We ran HSE12s on Y3Ir2Ga9 in C2/m and found that its DOS near EF (about ±0.4 eV) is 0.206 states/eV per atom.

We ran HSE06 hybrid DFT on the (110) facet of ZrIrGa2 intermetallic in Cmcm (7.7 Å film) and found that its theoretical band-gap energy is 0.00 eV.

When the Zn_Cd defect in AgCd2AlO4 (silver cadmium aluminum oxide) in I-42m (1 in 8) is calculated with vdW-DF-cx (remark: doubtful: it includes the strain energy of another functional's geometry), the substitution energy E_sub is -0.96 eV.

We ran SOGGA on the (110) facet of Sc5Sb4S in I4/mmm (8.6 Å film) and found that its workfunction is 3.96 eV.

We ran HSEsol on the (110) surface of Ba2TbSbO6 in Fm-3m (6.0 Å film) and found that its magnetic moment is 0.60 μB/atom.

We ran r²SCAN+rVV10 on the neutral V_S defect (site 1 of 2) in Ge4SSe3 in Pm (32-atom cell, from the pure elements) and found that its E_form is 2.74 eV.

We ran DFT-LDA on the (10-11) surface of Y4Ir2Pd in R-3m (12.3 Å film) and found that its DOS near EF (about ±0.2 eV) is 0.705 states/eV per atom.

We ran r2SCAN meta-GGA on Ru2NiCu intermetallic in P2/m and found that its DOS near EF (about ±0.4 eV) is 1.214 states/eV per atom.

When the (110) surface of K2NiF6 in Fm-3m (11.4 Å film) is calculated with HSE06 hybrid DFT, the ionisation energy is 10.12 eV.

When a neutral N interstitial in Ag2Al5 in I4/mmm (35-atom cell, Ag-rich) is calculated with SevenNet-l3i5 (machine-learned potential), the E_form is -0.78 eV.

When the neutral V_Ir defect (4-fold site) in CaIr2Sn2 intermetallic in P4/nmm (30-atom cell) is calculated with DFT-LDA, the DOS near EF (about ±0.4 eV) is 0.514 states/eV per atom.

When the neutral At_Zn defect in ZnAt2 in I-42d (30-atom cell, Zn-rich) is calculated with HSE06 hybrid DFT, the E_form is 4.33 eV.